Relaxed structures from a DFT study of Ti(OiPr)4 adsorbed on bare MgO(100)

They can include metastable forms and reference structures, such as a clean host or a free molecule. Learned potentials proposed many of the starting structures, and made any amorphous part.

A slab (C12H28Mg60O64Ti), relaxed in r2SCAN+rVV10 with the first 40 atoms held:
165
Lattice="13.266 0 0 0 13.266 0 0 0 28" pbc="T T F"
O 4.658 0.65 5
O 11.291 0.65 5
Mg 2.667 1.313 5.04
Mg 9.3 1.313 5.04
O 0.678 1.977 5
O 7.311 1.977 5
Mg 5.321 2.64 5.04
Mg 11.954 2.64 5.04
O 3.332 3.303 5
O 9.965 3.303 5
Mg 1.341 3.966 5.04
Mg 7.974 3.966 5.04
O 5.985 4.63 5
O 12.618 4.63 5
Mg 3.994 5.293 5.04
Mg 10.627 5.293 5.04
O 2.005 5.956 5
O 8.638 5.956 5
Mg 0.014 6.62 5.04
Mg 6.647 6.62 5.04
O 4.658 7.283 5
O 11.291 7.283 5
Mg 2.667 7.946 5.04
Mg 9.3 7.946 5.04
O 0.678 8.61 5
O 7.311 8.61 5
Mg 5.321 9.273 5.04
Mg 11.954 9.273 5.04
O 3.332 9.936 5
O 9.965 9.936 5
Mg 1.341 10.6 5.04
Mg 7.974 10.6 5.04
O 5.985 11.263 5
O 12.618 11.263 5
Mg 3.994 11.926 5.04
Mg 10.627 11.926 5.04
O 2.005 12.589 5
O 8.638 12.589 5
Mg 0.014 13.253 5.04
Mg 6.647 13.253 5.04
Mg 4.659 0.65 7.107
Mg 11.287 0.663 7.147
O 2.674 1.309 7.11
Mg 0.678 1.976 7.119
Mg 7.322 1.988 7.149
O 5.317 2.642 7.113
Mg 3.331 3.303 7.111
Mg 9.964 3.303 7.107
O 1.345 3.965 7.113
Mg 5.985 4.63 7.119
Mg 12.607 4.619 7.148
O 3.989 5.297 7.11
Mg 8.642 5.944 7.147
Mg 2.003 5.956 7.107
O 0.017 6.622 7.113
O 6.644 6.624 7.113
Mg 4.655 7.285 7.112
Mg 11.291 7.283 7.119
O 2.668 7.948 7.115
O 9.302 7.949 7.114
Mg 0.679 8.612 7.113
Mg 7.31 8.611 7.109
O 5.319 9.274 7.116
O 11.957 9.277 7.112
Mg 3.331 9.936 7.114
Mg 9.964 9.936 7.113
O 1.343 10.598 7.116
O 7.971 10.595 7.112
Mg 5.983 11.261 7.113
Mg 12.618 11.262 7.108
O 3.994 11.924 7.116
O 10.627 11.923 7.114
Mg 2.007 12.588 7.113
Mg 8.637 12.589 7.119
O 0.019 13.248 7.113
O 6.646 13.25 7.113
O 9.307 1.331 7.166
O 11.936 2.643 7.165
O 7.993 3.963 7.165
O 10.622 5.275 7.166
O 4.648 0.644 9.232
O 11.307 0.623 9.225
Mg 2.678 1.306 9.183
O 0.729 1.956 9.211
O 7.284 1.974 9.222
Mg 5.302 2.631 9.189
O 3.331 3.303 9.235
Mg 1.361 3.975 9.189
O 12.645 4.632 9.222
O 5.934 4.651 9.211
Mg 3.984 5.301 9.183
O 2.015 5.963 9.232
O 8.622 5.983 9.225
Mg 0.041 6.626 9.178
Mg 6.638 6.652 9.181
O 4.656 7.294 9.235
O 11.308 7.326 9.217
Mg 2.674 7.951 9.194
Mg 9.289 7.965 9.184
O 0.689 8.609 9.237
O 7.304 8.623 9.235
Mg 5.316 9.28 9.195
Mg 11.962 9.276 9.191
O 3.331 9.936 9.238
O 9.964 9.936 9.239
Mg 1.347 10.592 9.195
Mg 7.967 10.597 9.191
O 12.624 11.25 9.235
O 5.974 11.263 9.237
Mg 3.988 11.922 9.194
Mg 10.64 11.908 9.184
O 8.621 12.546 9.218
O 2.006 12.579 9.236
Mg 0.024 13.221 9.181
Mg 6.621 13.246 9.178
Mg 9.26 1.186 9.327
Mg 10.669 5.42 9.326
Mg 12.096 2.589 9.356
Mg 7.833 4.018 9.356
O 9.965 3.303 9.469
Ti 9.965 3.303 11.297
H 7.536 0.455 11.409
H 0.741 1.271 11.396
H 5.923 5.335 11.4
H 12.395 6.149 11.409
O 9.259 1.534 11.485
O 10.671 5.073 11.485
O 11.727 2.588 11.575
O 8.203 4.018 11.575
H 10.485 7.689 11.741
H 9.445 12.183 11.746
H 11.634 0.583 11.955
H 8.296 6.023 11.955
C 8.314 0.708 12.146
C 11.616 5.898 12.146
C 0.342 1.321 12.41
C 12.095 1.481 12.392
C 7.835 5.125 12.392
C 6.323 5.285 12.413
C 10.956 7.194 12.592
C 8.975 12.68 12.595
H 0.809 2.179 12.903
H 7.123 2.317 12.933
H 12.805 4.29 12.937
H 5.856 4.429 12.908
H 0.623 0.418 12.956
H 6.044 6.19 12.959
H 11.703 7.873 13.009
H 8.228 12.001 13.014
C 7.617 1.418 13.293
C 12.31 5.19 13.294
H 10.2 7.001 13.355
H 9.731 12.874 13.358
H 6.873 0.753 13.738
H 13.054 5.854 13.74
C 11.578 1.668 13.812
H 10.501 1.85 13.819
H 9.432 4.754 13.815
C 8.356 4.938 13.811
H 8.33 1.695 14.073
H 11.596 4.914 14.074
H 12.079 2.508 14.294
H 7.855 4.098 14.294
H 11.766 0.772 14.407
H 8.17 5.834 14.408

A slab (C12H28Mg60O64Ti), relaxed in r2SCAN+rVV10 with the first 40 atoms held:
165
Lattice="13.266 0 0 0 13.266 0 0 0 28" pbc="T T F"
O 4.658 0.65 5
O 11.291 0.65 5
Mg 2.667 1.313 5.04
Mg 9.3 1.313 5.04
O 0.678 1.977 5
O 7.311 1.977 5
Mg 5.321 2.64 5.04
Mg 11.954 2.64 5.04
O 3.332 3.303 5
O 9.965 3.303 5
Mg 1.341 3.966 5.04
Mg 7.974 3.966 5.04
O 5.985 4.63 5
O 12.618 4.63 5
Mg 3.994 5.293 5.04
Mg 10.627 5.293 5.04
O 2.005 5.956 5
O 8.638 5.956 5
Mg 0.014 6.62 5.04
Mg 6.647 6.62 5.04
O 4.658 7.283 5
O 11.291 7.283 5
Mg 2.667 7.946 5.04
Mg 9.3 7.946 5.04
O 0.678 8.61 5
O 7.311 8.61 5
Mg 5.321 9.273 5.04
Mg 11.954 9.273 5.04
O 3.332 9.936 5
O 9.965 9.936 5
Mg 1.341 10.6 5.04
Mg 7.974 10.6 5.04
O 5.985 11.263 5
O 12.618 11.263 5
Mg 3.994 11.926 5.04
Mg 10.627 11.926 5.04
O 2.005 12.589 5
O 8.638 12.589 5
Mg 0.014 13.253 5.04
Mg 6.647 13.253 5.04
Mg 11.291 0.649 7.116
Mg 4.66 0.652 7.121
O 2.672 1.319 7.114
O 9.302 1.315 7.118
Mg 0.678 1.974 7.114
Mg 7.314 1.978 7.115
O 5.325 2.647 7.113
O 11.954 2.641 7.117
Mg 3.331 3.303 7.114
Mg 9.965 3.302 7.117
O 1.34 3.966 7.117
O 7.976 3.967 7.117
Mg 5.984 4.63 7.11
Mg 12.616 4.627 7.116
O 3.989 5.291 7.113
O 10.628 5.291 7.117
Mg 2.001 5.949 7.114
Mg 8.64 5.956 7.113
O 0.017 6.613 7.113
O 6.648 6.616 7.111
Mg 4.661 7.294 7.136
Mg 11.292 7.281 7.112
O 9.305 7.942 7.112
O 2.675 7.97 7.144
Mg 0.679 8.619 7.136
Mg 7.301 8.613 7.126
O 11.953 9.271 7.115
Mg 3.336 9.946 7.08
Mg 9.964 9.935 7.114
O 7.975 10.598 7.115
Mg 12.623 11.262 7.127
O 10.622 11.928 7.111
Mg 8.636 12.588 7.111
O 0.012 13.255 7.114
O 6.649 13.257 7.116
O 5.291 9.28 7.164
O 1.369 10.587 7.163
Mg 5.973 11.25 7.156
O 3.989 11.905 7.168
Mg 2.008 12.577 7.151
Mg 0.018 0 9.193
O 4.679 0.702 9.224
O 11.292 0.656 9.239
Mg 2.658 1.329 9.189
Mg 9.309 1.316 9.197
O 0.674 1.988 9.237
O 7.322 1.98 9.241
Mg 11.953 2.642 9.197
Mg 5.329 2.65 9.188
O 3.33 3.308 9.239
O 9.967 3.304 9.24
Mg 1.336 3.965 9.197
Mg 7.981 3.963 9.196
O 5.989 4.625 9.236
O 12.613 4.63 9.239
Mg 3.998 5.281 9.191
Mg 10.624 5.29 9.197
O 1.996 5.937 9.243
O 8.638 5.948 9.237
Mg -0.001 6.613 9.191
Mg 6.652 6.6 9.175
O 4.643 7.251 9.209
O 11.284 7.276 9.235
Mg 2.64 7.872 9.201
Mg 9.306 7.94 9.186
O 0.669 8.575 9.212
O 7.341 8.586 9.211
Mg 11.945 9.26 9.192
O 9.962 9.933 9.237
Mg 7.983 10.601 9.189
O 6.006 11.277 9.231
O 12.577 11.273 9.211
Mg 10.623 11.929 9.183
O 2.001 12.618 9.211
O 8.647 12.593 9.237
Mg 6.672 13.261 9.186
Mg 4.031 12.051 9.323
Mg 5.406 9.224 9.405
Mg 1.242 10.624 9.371
O 3.315 9.898 9.652
O 1.468 10.46 11.414
H 7.619 8.219 11.525
O 5.066 9.2 11.471
H 11.945 10.301 11.519
O 3.972 11.949 11.484
H 12.795 12.509 11.52
Ti 3.388 10.202 11.577
H 4.911 0.452 11.705
H 5.701 6.545 11.705
H 6.548 11.825 11.797
H 1.143 12.905 12.166
H 12.809 8.934 12.266
C 0.233 12.329 12.338
C 4.725 12.829 12.323
C 7.249 8.705 12.428
H 7.529 9.759 12.384
C 12.561 9.992 12.368
C 0.559 10.841 12.432
C 5.739 8.548 12.538
H 4.258 6.969 12.622
C 5.345 7.077 12.591
C 6.051 12.194 12.696
H 2.989 0.466 13.24
H 1.886 7.434 13.193
H 6.697 12.92 13.196
H 7.732 8.259 13.301
O 3.197 9.711 13.325
H 11.96 10.125 13.272
H 13.026 12.679 13.259
H 1.054 10.665 13.395
H 5.894 11.348 13.369
H 5.77 6.592 13.474
H 5.423 9.026 13.473
C 3.903 13.217 13.537
H 0.837 8.515 14.12
H 3.631 12.323 14.104
H 4.478 0.615 14.185
C 1.767 7.947 14.15
C 2.952 8.863 14.42
H 3.841 8.234 14.57
H 1.684 7.193 14.935
H 1.879 10.35 15.56
C 2.753 9.704 15.673
H 3.626 10.331 15.854
H 2.6 9.063 16.543

A slab (C12H28Mg60O64Ti), relaxed in r2SCAN+rVV10 with the first 40 atoms held:
165
Lattice="13.266 0 0 0 13.266 0 0 0 28" pbc="T T F"
O 4.658 0.65 5
O 11.291 0.65 5
Mg 2.667 1.313 5.04
Mg 9.3 1.313 5.04
O 0.678 1.977 5
O 7.311 1.977 5
Mg 5.321 2.64 5.04
Mg 11.954 2.64 5.04
O 3.332 3.303 5
O 9.965 3.303 5
Mg 1.341 3.966 5.04
Mg 7.974 3.966 5.04
O 5.985 4.63 5
O 12.618 4.63 5
Mg 3.994 5.293 5.04
Mg 10.627 5.293 5.04
O 2.005 5.956 5
O 8.638 5.956 5
Mg 0.014 6.62 5.04
Mg 6.647 6.62 5.04
O 4.658 7.283 5
O 11.291 7.283 5
Mg 2.667 7.946 5.04
Mg 9.3 7.946 5.04
O 0.678 8.61 5
O 7.311 8.61 5
Mg 5.321 9.273 5.04
Mg 11.954 9.273 5.04
O 3.332 9.936 5
O 9.965 9.936 5
Mg 1.341 10.6 5.04
Mg 7.974 10.6 5.04
O 5.985 11.263 5
O 12.618 11.263 5
Mg 3.994 11.926 5.04
Mg 10.627 11.926 5.04
O 2.005 12.589 5
O 8.638 12.589 5
Mg 0.014 13.253 5.04
Mg 6.647 13.253 5.04
Mg 4.656 0.647 7.11
Mg 11.295 0.66 7.137
O 2.671 1.309 7.113
O 9.309 1.337 7.142
Mg 0.669 1.98 7.13
Mg 7.313 1.985 7.132
O 5.319 2.64 7.113
Mg 3.328 3.304 7.114
Mg 9.971 3.313 7.086
O 1.344 3.965 7.115
Mg 5.991 4.629 7.13
Mg 12.61 4.621 7.149
O 3.993 5.294 7.116
Mg 2.004 5.956 7.113
O 0.017 6.626 7.112
O 6.645 6.619 7.116
Mg 4.657 7.281 7.117
Mg 11.294 7.286 7.118
O 2.67 7.948 7.117
O 9.302 7.95 7.113
Mg 0.68 8.612 7.115
Mg 7.31 8.608 7.114
O 5.321 9.273 7.117
O 11.957 9.281 7.111
Mg 3.331 9.935 7.117
Mg 9.964 9.937 7.114
O 1.343 10.6 7.117
O 7.973 10.598 7.117
Mg 5.982 11.259 7.115
Mg 12.617 11.264 7.112
O 3.994 11.924 7.117
O 10.621 11.925 7.114
Mg 2.004 12.589 7.116
Mg 8.634 12.582 7.114
O 6.648 13.245 7.11
O 0.014 13.25 7.115
O 11.927 2.646 7.161
O 8.001 3.955 7.164
O 10.62 5.274 7.163
Mg 8.639 5.944 7.15
O 4.65 0.644 9.235
O 11.274 0.619 9.215
Mg 9.278 1.246 9.2
Mg 2.668 1.307 9.186
O 7.301 1.941 9.197
O 0.707 1.955 9.221
Mg 5.306 2.627 9.179
O 3.329 3.299 9.237
Mg 1.345 3.977 9.194
O 5.954 4.636 9.234
O 12.643 4.651 9.213
Mg 3.992 5.295 9.196
O 2.016 5.963 9.237
O 8.627 5.982 9.224
Mg 0.035 6.627 9.185
Mg 6.646 6.628 9.193
O 4.66 7.289 9.24
O 11.31 7.334 9.213
Mg 2.675 7.949 9.197
Mg 9.289 7.963 9.181
O 0.688 8.613 9.239
O 7.306 8.62 9.238
Mg 5.319 9.275 9.197
Mg 11.962 9.282 9.186
O 3.333 9.936 9.24
O 9.961 9.94 9.24
Mg 1.345 10.597 9.197
Mg 7.968 10.598 9.198
O 5.979 11.263 9.238
O 12.62 11.256 9.236
Mg 3.99 11.922 9.197
Mg 10.63 11.915 9.192
O 2.004 12.581 9.24
O 8.626 12.573 9.243
Mg 0.01 13.237 9.191
Mg 6.63 13.244 9.183
Mg 10.673 5.404 9.306
Mg 12.032 2.605 9.383
Mg 7.897 3.979 9.366
O 9.971 3.281 9.624
O 11.718 2.63 11.444
H 6.119 3.262 11.406
O 8.113 3.62 11.43
O 10.572 5.333 11.436
H 1.249 2.997 11.472
H 10.706 7.342 11.531
H 0.453 0.737 11.614
Ti 10.036 3.579 11.595
H 7.356 1.126 11.724
C 6.954 3.197 12.123
H 0.272 4.369 12.065
H 8.393 6.627 12.125
C 10.535 6.517 12.235
C 0.611 3.356 12.286
H 12.244 0.306 12.515
C 13.113 0.966 12.496
C 12.683 2.425 12.464
C 7.069 1.75 12.573
H 12.637 6.455 12.718
H 6.467 5.157 12.877
C 9.175 6.678 12.885
H 6.112 1.39 12.959
H 1.218 3.379 13.195
C 11.676 6.489 13.233
C 6.615 4.146 13.26
H 0.462 0.762 13.376
H 7.819 1.639 13.356
H 12.207 2.674 13.418
O 9.963 3.255 13.388
H 9.11 7.641 13.396
H 9.002 5.881 13.61
H 5.696 3.828 13.758
H 11.593 5.609 13.873
H 11.654 7.383 13.861
H 9.791 0.694 13.972
H 7.42 4.173 13.996
H 11.315 1.213 14.702
C 9.776 2.741 14.681
C 10.23 1.289 14.775
H 8.699 2.773 14.904
H 11.566 3.625 15.506
H 10.128 4.652 15.63
H 9.92 0.862 15.73
C 10.489 3.625 15.694
H 10.316 3.258 16.707

The free adsorbate (C12H28O4Ti), relaxed in r2SCAN+rVV10:
45
C12H28O4Ti
Ti 0.003 -0.018 -0.475
C -3.477 1.62 0.854
C -1.987 1.903 0.787
C -1.464 2.54 2.064
O -1.295 0.691 0.56
H -3.826 1.176 -0.079
H -3.688 0.923 1.668
H -4.037 2.541 1.028
H -1.789 2.579 -0.058
H -1.646 1.878 2.912
H -0.389 2.714 1.991
H -1.96 3.495 2.252
C -0.927 -3.721 -1.478
C -1.586 -2.369 -1.701
C -2.782 -2.157 -0.789
O -0.625 -1.354 -1.508
H -0.056 -3.832 -2.123
H -0.603 -3.81 -0.438
H -1.627 -4.532 -1.693
H -1.917 -2.303 -2.746
H -3.226 -1.177 -0.959
H -3.54 -2.921 -0.967
H -2.472 -2.211 0.258
C 1.534 -2.516 2.133
C 1.998 -1.903 0.823
C 3.487 -1.603 0.823
O 1.284 -0.703 0.598
H 2.049 -3.46 2.323
H 1.741 -1.832 2.959
H 0.46 -2.705 2.107
H 1.773 -2.599 0.002
H 3.721 -0.883 1.61
H 3.793 -1.18 -0.134
H 4.064 -2.513 0.999
C 2.754 2.174 -0.713
C 1.582 2.355 -1.662
C 0.868 3.681 -1.445
O 0.653 1.303 -1.514
H 3.49 2.968 -0.856
H 3.24 1.213 -0.88
H 2.408 2.202 0.323
H 1.949 2.315 -2.697
H 1.543 4.518 -1.631
H 0.012 3.766 -2.114
H 0.512 3.747 -0.414
